DFT results

crystal, case, theory, remark, result
baddeleyite-type hafnium oxide, "point defect Cu_{Hf}, μ_tot(q = -1) = 2 μB, μ_tot(q = -2) = 1 μB, q = -2 in a metastable atomic configuration", HISS + one-dimensional multiphonon theory with HSE06 coupling, "the spin is unsure; the host also self-traps holes; from an extrapolated curve; other routes probably dominate; depends on where the coupling is taken; such values missed their lab check badly, and real capture can be far faster", σp(T = 300 K) for direct multiphonon capture of a hole at a defect of charge -2 6.3e-16 cm²
6-cation-layer unsupported (101) slab of anatase TiO₂ (space group I41/amd), clean surface, HSE06 on r2SCAN+rVV10 geometries, not checked against measurements; the k-mesh can miss a band edge, ionization energy averaged over both surfaces 8.42 eV; mean electron affinity of the two faces 4.70 eV; calculated VBM–CBM gap (counting any surface states) 3.72 eV
the aqueous cleavage of the Si-O bond of SiF3-OSiH3 (a cluster model of SiO2) by H2PO4⁻, "3 further explicit waters, etchant at 1 mol/L, associative path", PBE0-D3(BJ)/SMD//B3LYP-D4, this method missed its lab check, "relative Gibbs energy of intermediate 4 (adduct, 25 °C, separated reactants taken as zero) 2.7 kJ/mol; ΔG(TS5, Si-O breaking) at 25 °C relative to separated reactants 14.6 kJ/mol; ΔG of the product complex vs. separated reactants (25 °C) -2.1 kJ/mol"
reaction TiFCl(g) + e⁻ → TiCl⁺(g) + F(g) + 2e⁻, -, ωB97M-V//ωB97X-D3(BJ), not checked against measurements, thermodynamic energy threshold E_thr at 0 K 13.29 eV
transition state in the aqueous oxidation of the Si-H bond of SiH(SiH3)2-H (a cluster model of silicon) by H2O2 with H3O⁺, "3 further explicit waters, etchant at 1 mol/L, its parts already together, one-step oxidation; at this point: Si-O forms, H-O forms, Si-H breaks, O-O breaks and 2 H transfers", B3LYP-D4/C-PCM, -, Si(central)–H(leaving) bond length 1.579 angstrom; imaginary frequency magnitude 802 cm⁻¹; silicon–oxygen separation along the forming bond 2.901 angstrom; angle θ between the incipient bond and the bond to the leaving group (LG) 14 degrees
an adlayer of atomic Si on Co/Si-terminated CoSi2(110), 1.21 nm² cell, rev-vdW-DF2, not checked against measurements, "ΔEf per adsorbate at 0.8 nm^-2 vs. SiH₄(g) and H₂(g), mean -0.22 eV; ΔEf per adsorbate at 12.4 nm^-2 vs. SiH₄(g) and H₂(g), mean -0.36 eV; ΔEf per adsorbate at 14.8 nm^-2 vs. SiH₄(g) and H₂(g), mean -0.35 eV"
amorphous In-Ga-Zn oxide (In:Ga:Zn = 1:3:6), "O atom (bonded to 2 In and 2 Zn; 2.65 Å from the defect) at interstitial H (charge -1; as H on metal; nearest metals Zn at 1.6 Å, Zn at 1.6 Å, In at 2.7 Å, Zn at 3.1 Å and Zn at 3.2 Å)", r²SCAN, "not checked against measurements; a learned potential made the glass; usually not the lowest form at this charge; includes a lasting rearrangement of the glass; without the cell's charged background, about 0.2 eV higher per unit of positive charge; with the core hole its sign may differ", "initial-state oxygen 1s core-electron binding energy minus its mean value in the film without defects -0.18 eV; initial-state contribution to the O 1s binding energy shift, referenced to the same atom with no defect present -0.06 eV"
gas-phase protolysis Ir(C2H4)2Cp + HI → Ir(C2H4)2I + CpH, -, ωB97X-D3(BJ), -, "internuclear separation of the reacting Ir–C bond in the first reactant 2.19 angstrom; BO_Mayer(Ir–C) of the reacting bond in reactant 1 1.98; Hirshfeld charge q_Ir in reactant 1 0.20 e; H–I bond length (reacting bond, second reactant) 1.61 angstrom; H-I Mayer BO (reacting bond, reactant 2) 0.99"